{"formula": "AgIn3As2Se2", "sg": "P-4m2", "xc": "HSE06", "theoretical E_gap [eV]": 0.49}
{"formula": "Sb2Te3", "sg": "Pnma", "xc": "HSE06+D3", "theoretical E_gap [eV]": 0.63, "experimental value": "Sb2Te3 (R-3m): band gap 0.3 eV (300 K)"}
{"formula": "Sc2GaAlO6", "sg": "R3m", "xc": "HSE06+D3", "theoretical E_gap [eV]": 5.24}
{"formula": "Mo3AsTe3", "sg": "P6_3/m", "xc": "r2SCAN+rVV10", "theoretical E_gap [eV]": 0.00}
{"formula": "CaLaAlGeO6", "sg": "R3", "xc": "HSE06", "theoretical E_gap [eV]": 5.68}
{"formula": "ZnTa2O6", "sg": "P321", "xc": "DD-r2SCANH with spin-orbit coupling", "theoretical E_gap [eV]": 5.62, "experimental value": "ZnTa2O6 (Pbcn): band gap 4.36 eV"}
{"formula": "Ac3AsS3", "sg": "R3c", "xc": "HSE06", "theoretical E_gap [eV]": 1.77}
{"formula": "NaGaSi2O6", "sg": "P43212", "xc": "r2SCAN", "theoretical E_gap [eV]": 5.01}
{"formula": "Ga3MoTe5", "sg": "P312", "xc": "HSE06", "theoretical E_gap [eV]": 1.22}
{"formula": "Mg18Ti6O23", "sg": "Pmmm", "xc": "DD-RSH-CAM", "theoretical E_gap [eV]": 1.73}
{"formula": "Cu15B16Se31(OH)", "sg": "P1", "xc": "r2SCANh", "theoretical E_gap [eV]": 1.78}
{"formula": "Ac3SnC", "sg": "Pm-3m", "xc": "r2SCAN+rVV10", "theoretical E_gap [eV]": 0.00}
{"formula": "Li5CuS3", "sg": "I-4m2", "xc": "HSE06", "theoretical E_gap [eV]": 3.43}
{"formula": "Ba3Co4Al17", "sg": "Cmmm", "xc": "r2SCAN", "theoretical E_gap [eV]": 0.00}
{"formula": "MgGa2Te4", "sg": "I-4", "case": "start: r²SCAN", "xc": "GW (G₀W₀@r2SCAN)", "theoretical E_gap [eV]": 2.62}
{"formula": "La6NbO12", "sg": "R-3", "xc": "r2SCAN", "theoretical E_gap [eV]": 0.00}
{"formula": "K12Hg2BiTe5", "sg": "R3m", "xc": "DD-r2SCANH with spin-orbit coupling", "theoretical E_gap [eV]": 1.77}
{"formula": "NaSiB3", "sg": "R-3m", "xc": "HSE06", "theoretical E_gap [eV]": 3.40}
{"formula": "KC3ON4H", "sg": "C2/c", "xc": "r2SCAN", "theoretical E_gap [eV]": 3.08}
{"formula": "GaBi", "sg": "P-3m1", "xc": "r2SCAN+rVV10", "theoretical E_gap [eV]": 0.00}
{"formula": "BiBO3", "sg": "P2_1/c", "xc": "r2SCAN", "theoretical E_gap [eV]": 3.69}
{"formula": "RhIn", "sg": "P4/mmm", "xc": "r2SCAN+rVV10", "theoretical E_gap [eV]": 0.00}
{"formula": "MgBe2H6", "sg": "Ibam", "xc": "HSE06", "theoretical E_gap [eV]": 6.28}
{"formula": "RbNaCa2I6", "sg": "P-31m", "xc": "r2SCAN+rVV10", "theoretical E_gap [eV]": 4.59}